DFT results

* Mn4Ni15Ge (P4/mmm, #123): r2SCAN E_f -0.21 eV per atom